Calculated properties

monoclinic tungsten molybdenum telluride WMo3Te8 [No. 6], +1% uniaxial strain along [010] by PBE+D3(BJ) → density of states N(E) averaged over approximately E_F ± 0.4 eV 0.346 states/eV per atom, strain energy 0.771 meV per atom, uniaxial tensile stress (negative in compression) 1.056 GPa
NbReS2Te2 [Pm] by PBE+D3(BJ) → density of states N(E) averaged over approximately E_F ± 0.4 eV 0.450 states/eV per atom
orthorhombic strontium magnesium boride SrMgB8 [No. 31] by RPBE → density of states N(E) averaged over approximately E_F ± 0.4 eV 0.027 states/eV per atom
tetragonal Cd6S3Se2Te [No. 123], on the lattice of Sn6S3Se2Te by PBEsol (remark: doubtful) → density of states N(E) averaged over approximately E_F ± 0.4 eV 0.228 states/eV per atom
trigonal Sn3Pb3C4Ge2 [No. 156], at 3 GPa by r2SCAN → density of states N(E) averaged over approximately E_F ± 0.4 eV 0.176 states/eV per atom
rhombohedral cobalt nickel silicide CoNi4Si10 [No. 166], -3% uniaxial strain along [0001] by PBE → density of states N(E) averaged over approximately E_F ± 0.4 eV 0.242 states/eV per atom, strain energy 9.110 meV per atom, uniaxial tensile stress (negative in compression) -7.543 GPa
TaW2MoS8 [Pmm2], -2% uniaxial strain along [100] by r2SCAN+rVV10 → density of states N(E) averaged over approximately E_F ± 0.4 eV 0.250 states/eV per atom, strain energy 5.477 meV per atom, uniaxial tensile stress (negative in compression) -4.775 GPa
Ga2B4N3P3 [Cm] by PBE+D3(BJ) → density of states N(E) averaged over approximately E_F ± 0.4 eV 0.084 states/eV per atom
monoclinic Ta2W3Ge5Si5 [No. 8] by r2SCAN → density of states N(E) averaged over approximately E_F ± 0.4 eV 0.225 states/eV per atom
hexagonal titanium tantalum aluminum carbide Ti2TaAlC2 [No. 194], -1.2% biaxial strain in the (0001) plane by PBEsol → density of states N(E) averaged over approximately E_F ± 0.4 eV 0.350 states/eV per atom, strain energy 4.486 meV per atom, mean in-plane stress σ_∥ (positive = tensile) -4.777 GPa
AlB2Sb3 [Cmc21], at 16 GPa by revTPSS → density of states N(E) averaged over approximately E_F ± 0.4 eV 0.115 states/eV per atom
orthorhombic potassium lithium telluride K2LiTe3 [No. 63] by PW91 → density of states N(E) averaged over approximately E_F ± 0.4 eV 0.353 states/eV per atom
PbSi3C3Sn [P3m1] by r2SCAN+rVV10 (remark: doubtful) → density of states N(E) averaged over approximately E_F ± 0.4 eV 0.188 states/eV per atom
monoclinic zirconium titanium tin selenide ZrTiSn2Se8 [No. 10], on the lattice of ZrTiSn2S8 by r2SCAN → density of states N(E) averaged over approximately E_F ± 0.4 eV 0.203 states/eV per atom
Ca3AsNbO7 [I4mm] by PBE+D3(BJ) → density of states N(E) averaged over approximately E_F ± 0.4 eV 0.069 states/eV per atom
hexagonal niobium tungsten molybdenum selenide NbWMo2Se8 [No. 187], +1.5% uniaxial strain along [1-100], other dimensions held by GFN1-xTB (tight binding) (remark: doubtful: it relaxed to a cell whose proportions differ from the given one's by over 8%) → density of states N(E) averaged over approximately E_F ± 0.4 eV 0.334 states/eV per atom, strain energy 1.799 meV per atom, uniaxial tensile stress (negative in compression) 1.891 GPa